First-principles data

- BiTaNbGe2Sb [Imm2, no. 44]: PBE+rVV10L (remark: doubtful: it includes the strain energy of another functional's geometry) ΔH_mix relative to BiNb2Ge2Sb (P4mm) and BiTa2Ge2Sb (P4mm) -1.446 meV/atom